Calculations on ordered WGe0.5Si1.5 in #65 (at 5 GPa) with PBEsol yield a longest center-to-vertex distance in the Si coordination polyhedron of 2.654 Å and a ΔV/V0 of -2.133 %. Calculations on ordered Ge0.5Si0.5O2 in #4 (under uniaxial strain of +1.6% in the [001] direction, other dimensions fixed) with mBJ (remark: doubtful) yield a harmonic average of the effective mass of holes over crystal directions of 3.711 m₀. In experiments on unstrained Cd4GeS6 (Cc), the band gap is 2.49 eV (single crystal, direct, photocurrent quantum yield spectra). With r2SCAN+rVV10, we obtain for cadmium thiogermanate (Cd4GeS6) in #9 (fixed Cd4SiS6 cell) a calculated electronic band gap of 1.87 eV. With HSE06@PBE, we obtain for MgZnGe2O6 in #146 ((0001) biaxial strain, ε = -1%) a calculated Eg (direct) of 5.133 eV. With PET-MAD-S 1.6 (machine-learned potential), we obtain for MgCd5Se6 in #156 a V/N of 28.4 A^3/atom. With r²SCAN, we obtain for ordered Cd0.5Zn0.5Te in #115 ((110) biaxial strain, ε = +1.2%) a CBM effective mass of 0.10 m₀. With HSE06, we obtain for Sc2InAl2N5 in #44 (ordered Imm2 structure with 68% unlike-atom pairs) (remark: doubtful: it includes the strain energy of another functional's geometry) a ΔE relative to the Imm2 ordered structure (37% unlike pairs) of 39.67 meV per atom. Calculations on TaVSe5 in #107 with RPBE yield a net magnetic moment μ of 0.12 μB/atom. With optB88-vdW, we obtain for Co4ZnPb in #187 an electronic DOS in a window of about ±0.2 eV centered on the Fermi energy of 1.698 states/eV per atom, a DOS spin polarization near EF of -63.87 % and a maximum site-projected spin moment of 1.548 μB. Calculations on InAl2BP4 in #160 with r2SCAN+D3(BJ)-ATM yield an enthalpy of formation of -0.31 eV atom⁻¹. With GFN1-xTB (tight binding), we obtain for ordered Ge0.9Si0.1 in #119 (shear strain of +1.5% between the [100] and [001] directions) a lowest q = 0 optical phonon frequency ν_opt (minus sign if imaginary) of 49.95 cm⁻¹. Calculations on Li16Nb2N8O in #148 with PBE yield a CBM effective mass of 1.02 m₀. As measured, SnO (tetragonal, PbO (red) type, P4/nmm) has a density of 6.25 g/cm³. With rev-vdW-DF2, we obtain for SnO in Cmce a lattice parameter a of 4.600 Å, a lattice constant b of 5.156 Å, a unit-cell edge length c of 12.13 Å, a density ρ of 6.220 g/cc and an average nearest-neighbour interatomic distance of 2.162 Å. Calculations on WReS4 in #187 with PET-OMat-S (machine-learned potential) (remark: doubtful: it includes the strain energy of another functional's geometry) yield an enthalpy of formation of -0.54 eV atom⁻¹. Calculations on Zn3STe2 in C222 (+1.2% biaxial strain in the (001) plane) with PBEsol yield a V/N of 24.9 A^3/atom. With PBEsol, we obtain for titanium orthosilicate (TiSiO4) in #3 ((001) biaxial strain, ε = -1%) a lattice parameter a of 5.757 Å, a lattice constant b of 5.275 Å, a unit-cell edge length c of 9.257 Å, a density ρ of 2.480 g/cc, an average nearest-neighbour interatomic distance of 1.676 Å and a smallest first-neighbour distance of oxygen of 1.626 Å. With LDA, we obtain for BaMgGe in #216 (remark: without LO-TO splitting) a maximum zone-center phonon frequency (no LO-TO splitting) of 180 cm⁻¹. With PBEsol, we obtain for In3AsSb2 in Imm2 (at 1 GPa) a longest center-to-vertex distance in the As coordination polyhedron of 2.662 Å and a ΔV/V0 of -2.036 %. With LDA, we obtain for HfZr2O6 in P-3m1 (remark: doubtful: it includes the strain energy of another functional's geometry) an enthalpy of formation of -3.95 eV atom⁻¹. Calculations on ErGd2Ni6Al9 in P6/mmm with PBE+U yield a V/N of 16.0 A^3/atom. Calculations on FeCo7 in #123 (shear strain of +1.12% between the [110] and [001] directions) with SevenNet-l3i5 (machine-learned potential) yield a strain energy Es of 0.716 meV per atom and a shearing stress of 1.870 GPa. With PET-OMat-S (machine-learned potential), we obtain for FeSi-type RuSi in P213 a polycrystalline longitudinal sound velocity of 6.167 km/s, a S-wave velocity of the polycrystalline material of 3.276 km/s and a ΘD (elastic) of 460.5 K. With PET-OMat-S (machine-learned potential), we obtain for ordered CdS0.5Se0.5 in #123 (Pmm2 starting configuration) a structural energy difference relative to the P4/mmm form of 0.00 meV per atom. Calculations on TiRuIrAl in #99 with PBE yield a lowest q = 0 optical phonon frequency ν_opt (minus sign if imaginary) of 138.5 cm⁻¹.